DFT results

Ag2CuAl (P4mm), (110) surface, 6.4 Å film
functional: PBEsol
surface formation energy: 1.22 J/m²

zinc-blende ZnPo, (110) surface, 11.1 Å film
functional: optB86b-vdW
remark: doubtful: it includes the strain energy of another functional's geometry
surface formation energy: 0.34 J/m²

Sc₅Zn₄Al (P4/mmm), (101) surface, 9.7 Å film
functional: PBEsol
surface formation energy: 1.68 J/m²

UO₃ (P2₁2₁2₁), (100) surface, 10.4 Å film
functional: r2SCAN
surface formation energy: 0.74 J/m²